Calculated properties

- (0 0 1) gamma-stannous fluoride surface in No. 92, 8.2 Å thick: DFT-HSE06 EA 1.8 eV
- SbVSe4 in P-6m2: PBE+D3(BJ) average DOS within approximately ±0.4 eV of the Fermi level 0.512 states/eV per atom, near-E<sub>F</sub> spin polarization -11.35 %, maximum local spin moment 0.930 μB
- intermetallic NbMoAl<sub>6</sub> in No. 123, substitutional Sn impurity at the Al site (SnAl) (next to 8 Al and 4 Mo), substitution level 1/24: PW91 (remark: doubtful: it includes the strain energy of another functional's geometry) ΔE<sub>sub</sub> 1.5 eV
- Ti<sub>3</sub>ZrN<sub>4</sub>Cl<sub>4</sub> in No. 35, free-standing 2D crystal, 1 monolayer: PBE+D3(BJ) calculated band gap 0.8 eV
- intermetallic Co<sub>3</sub>Fe in No. 221: DFT-PBEsol average DOS within approximately ±0.4 eV of the Fermi level 1.095 states/eV per atom, near-E<sub>F</sub> spin polarization -51.31 %, maximum local spin moment 2.577 μB
- Al<sub>3</sub>In<sub>3</sub>AuCuCo<sub>2</sub> in No. 6: DFT (LDA) (remark: doubtful: it includes the strain energy of another functional's geometry) formation energy from the elements -0.2 eV/atom
- Al<sub>3</sub>In<sub>3</sub>PAs<sub>5</sub> in No. 25, neutral As monovacancy (VAs) (site 3 of 5), supercell size: 24 atoms, reference: pure elements: DFT-PBE ΔE<sub>f</sub> 2.1 eV
- calcium aluminum silicide (CaAlSi), thin (11-20)-oriented layer, around 10 Å in thickness, indices relative to the ordered structure's axes, outermost Ca exchanged for Mg: DFT-PBE average DOS within approximately ±0.2 eV of the Fermi level 0.481 states/eV per atom